## Lu₃ScO₆ (R3̄), Cd_Sc center (site 1 of 2), 1 of 4 replaced
TM results
remark: doubtful: it includes the strain energy of another functional's geometry
substitution energy E_sub: 8.1 eV

## B8 AlP, Ge_Al center, 1 of 36 replaced
DFT (r2SCAN) results
substitution energy E_sub: 1.6 eV

## CuInGe2O6 (R3), Pb substituting for Cu, 1 in 4
DFT-LDA results
remark: doubtful: it includes the strain energy of another functional's geometry
substitution energy E_sub: 0.4 eV

## SnPtSe₄ (P3̄m1), W_Sn center, 1 of 4 replaced
DFT (r2SCAN) results
remark: doubtful: it includes the strain energy of another functional's geometry
substitution energy E_sub: 0.9 eV

## CaMoSiO5 (C2/c), Al substituting for Si, 1 in 4
r2SCAN+D3(BJ)-ATM results
remark: doubtful: it includes the strain energy of another functional's geometry
substitution energy E_sub: -0.1 eV

## Ba₂Nb₅O₉ (P4/mmm), Cs_Ba center, 1 of 4 replaced
PET-MAD-S 1.6 (machine-learned potential) results
substitution energy E_sub: 2.4 eV

## SrTl2SnCl6 (R3), Br substituting for Cl (site 2 of 2), 1 in 18
DFT (r2SCAN) results
substitution energy E_sub: 0.3 eV

## BaCaMg (C2/m), Na substituting for Ca, 1 in 12
r2SCAN+D3(BJ)+SOC results
remark: doubtful: it includes the strain energy of another functional's geometry
substitution energy E_sub: 0.1 eV

## MoAl₅ (C2/c), Fe_Al center (next to 9 Al and 3 Mo), 1 of 30 replaced
DFT (r2SCAN) results
substitution energy E_sub: 0.3 eV

## Hf₂Cr₃Al (R3̄m), Zn_Al center, 1 of 4 replaced
PET-OMAD-S (machine-learned potential) results
substitution energy E_sub: 0.5 eV

## Ti2Co4Al3 (P-3m1), Sn substituting for Al (14-fold site), 1 in 12
hybrid DFT (HSE06) results
remark: doubtful
substitution energy E_sub: 1.1 eV

## CdSnP₂ chalcopyrite, Ag_Sn center, 1 of 8 replaced
hybrid DFT (HSE06) results
remark: doubtful
substitution energy E_sub: 3.3 eV

## In₃P₂As (P4̄m2), Fe_In center (site 2 of 3), 1 of 24 replaced
r2SCAN+rVV10 results
substitution energy E_sub: 1.4 eV

## Sr2Zn2Sb2O (P63/mmc), In substituting for Zn, 1 in 12
DFT (PBEsol) results
substitution energy E_sub: 1.1 eV

## Mn₂ZnGa (P4/mmm), Al_Ga center, 1 of 8 replaced
DFT (PBEsol) results
substitution energy E_sub: -0.1 eV

## orthorhombic SiSe₂, Mg_Si center, 1 of 12 replaced
DFT (PBEsol) results
remark: doubtful: it includes the strain energy of another functional's geometry
substitution energy E_sub: 1.0 eV